Calculated properties

## BaRhAs₂ in No. 63, (001) slab
r2SCAN+rVV10 results
work function: 3.40 eV